{"compound": "TiO2 in the rutile structure", "system": "(101) film at +2% biaxial strain, space group P1, the ideal rutile cell's axes, single domain at 0 K and fixed strain", "method": "DFT-PBEsol", "remark": "the same calculation in r2SCAN+rVV10 missed its lab check; undoped rutile TiO2 comes out much too soft", "average static permittivity ⟨εs⟩": 264, "total (electronic + ionic) out-of-plane dielectric constant": 290, "zero-frequency relative permittivity along a": 162, "static permittivity εb": 157, "static dielectric constant along c": 472}
{"compound": "TiO2 in the anatase structure", "system": "(001) film clamped to the lattice of SrRuO3, space group P41212, the ideal anatase cell's axes a ≤ b, single domain at 0 K and fixed strain", "method": "DFT (LDA)", "remark": "the same calculation in r2SCAN+rVV10 missed its lab check", "average static permittivity ⟨εs⟩": 79.3, "total (electronic + ionic) out-of-plane dielectric constant": 33.3, "zero-frequency relative permittivity along a": 102, "static permittivity εb": 102, "static dielectric constant along c": 33.3}
{"compound": "perovskite SrTiO3 with 4 Ca for Sr in 8 formula units", "system": "one quasi-random cell, (001) film at -1% biaxial strain, space group Pm, pseudocubic axes a ≤ b, single domain at 0 K and fixed strain", "method": "DFT-PBEsol", "remark": "the same calculation in r2SCAN+rVV10 missed its lab check; the perovskite cell's tilts and polarity may come from its cation order; for one orientation of the dopants; the cell is polar, so this may be a frozen ferroelectric's response; omits the quantum motion that keeps real SrTiO3 non-polar", "average static permittivity ⟨εs⟩": 156, "total (electronic + ionic) out-of-plane dielectric constant": 59.1, "zero-frequency relative permittivity along a": 184, "static permittivity εb": 224, "static dielectric constant along c": 59.1}
{"compound": "vacancy-compensated Ba-doped ZrO2 (monoclinic, P21/c) with 9.38% Ba on cation sites and 4.69% vacancies on O sites", "system": "stress-free, Zr29Ba3O61 SQS supercell, one configuration", "method": "DFT-r2SCAN", "mean static k value at fixed strain": 21.2, "lowest principal static κ at fixed strain": 17.8, "intermediate principal value of the clamped static dielectric tensor": 22.8, "largest principal static dielectric constant at fixed strain": 23.1}
{"compound": "monoclinic (P21/c) ZrO2 with N on 3.12% of the anion sites and compensating vacancies on 1.56% of the O sites", "system": "clamped to the polar phase's (001) plane at 0% biaxial strain, in its own lowest orientation, Zr32O61N2 cell", "method": "r²SCAN+rVV10", "remark": "not checked against measurements", "mean static k value at fixed strain": 19.7, "static permittivity normal to the film at fixed strain, with its long axis along the film's normal and its twofold axis in the film's plane": 16.8, "direction-averaged optical permittivity": 4.99, "lowest principal static κ at fixed strain": 16.5, "intermediate principal value of the clamped static dielectric tensor": 21.2, "largest principal static dielectric constant at fixed strain": 21.4}
{"compound": "silicon-doped tetragonal-phase Hf0.5Zr0.5O2 (P42/nmc), doping level 6.25% of cation sites", "system": "εxx = εyy = +2% referred to the polar phase's (001) plane, this phase's own lowest-energy orientation, one SQS realization, Hf15Zr15Si2O64", "method": "DFT-r2SCAN", "remark": "the same calculation in r2SCAN+rVV10 missed its lab check; the tetragonal cell is distorted, and is tetragonal only on average", "mean static k value at fixed strain": 21.6, "static permittivity normal to the film at fixed strain, with its fourfold axis in the film's plane": 23.8, "lowest principal static κ at fixed strain": 17.6, "intermediate principal value of the clamped static dielectric tensor": 23.0, "largest principal static dielectric constant at fixed strain": 24.3}
{"compound": "tetragonal (P42/nmc) HfO2 with Ce on 12.5% of the cation sites, the dopants occupying adjacent cation planes in turn, normal to the c axis of the polar phase", "system": "supercell of Hf28Ce4O64, σij = 0 for all components", "method": "r²SCAN+rVV10", "remark": "this method missed its lab check; the tetragonal cell is distorted, and is tetragonal only on average", "mean static k value at fixed strain": 29.0, "lowest principal static κ at fixed strain": 25.4, "intermediate principal value of the clamped static dielectric tensor": 30.1, "largest principal static dielectric constant at fixed strain": 31.4}
{"compound": "tetragonal P42/nmc phase of HfO2 with Sn on 3.12% of the cation sublattice and charge-uncompensated vacancies on 1.56% of the O sublattice", "system": "stress-free, Hf31SnO63 SQS supercell, one configuration", "method": "DFT (LDA)", "remark": "the same calculation in r2SCAN+rVV10 missed its lab check; the cell is held, and may deform if free; linear only in small fields; functionals disagree widely", "mean static k value at fixed strain": 58.3, "lowest principal static κ at fixed strain": 19.3, "intermediate principal value of the clamped static dielectric tensor": 76.1, "largest principal static dielectric constant at fixed strain": 79.4}
{"compound": "calcium-doped tetragonal ZrO2 (space group P42/nmc) with Ca on 9.38% of its cation sites and compensating vacancies on 4.69% of its O sites", "system": "stress-free, Zr29Ca3O61 SQS supercell, one configuration", "method": "DFT (LDA)", "remark": "the same calculation in r2SCAN+rVV10 missed its lab check", "mean static k value at fixed strain": 33.6, "lowest principal static κ at fixed strain": 28.2, "intermediate principal value of the clamped static dielectric tensor": 32.6, "largest principal static dielectric constant at fixed strain": 40.1}
{"compound": "yttrium and gallium co-doped monoclinic Hf0.5Zr0.5O2 (P21/c) on 3.12% and 3.12% of cation sites respectively, with 1.56% of O sites vacant for charge compensation", "system": "stress-free, Hf15Zr15YGaO63 SQS supercell, one configuration", "method": "DFT (LDA)", "mean static k value at fixed strain": 18.5, "lowest principal static κ at fixed strain": 15.7, "intermediate principal value of the clamped static dielectric tensor": 19.3, "largest principal static dielectric constant at fixed strain": 20.5}
{"compound": "calcium-doped tetragonal Hf0.5Zr0.5O2 (space group P42/nmc) with Ca on 3.12% of its cation sites and compensating vacancies on 1.56% of its O sites", "system": "εxx = εyy = -1% referred to the polar phase's (111) plane, this phase's own lowest-energy orientation, one SQS realization, Zr16Hf15CaO63", "method": "DFT (LDA)", "remark": "the same calculation in r2SCAN+rVV10 missed its lab check; the tetragonal cell is distorted, and is tetragonal only on average", "mean static k value at fixed strain": 30.0, "out-of-plane static permittivity at fixed strain, fourfold axis about 55° from the film normal": 29.6, "lowest principal static κ at fixed strain": 22.3, "intermediate principal value of the clamped static dielectric tensor": 30.9, "largest principal static dielectric constant at fixed strain": 36.8}
{"compound": "silicon-doped tetragonal-phase ZrO2 (P42/nmc), doping level 6.25% of cation sites", "system": "εxx = εyy = +1% referred to the polar phase's (111) plane, this phase's own lowest-energy orientation, one SQS realization, Zr30Si2O64", "method": "DFT-PBEsol", "remark": "the same calculation in r2SCAN+rVV10 missed its lab check; the tetragonal cell is distorted, and is tetragonal only on average", "mean static k value at fixed strain": 34.8, "out-of-plane static permittivity at fixed strain, fourfold axis about 55° from the film normal": 31.7, "lowest principal static κ at fixed strain": 23.1, "intermediate principal value of the clamped static dielectric tensor": 38.0, "largest principal static dielectric constant at fixed strain": 43.4}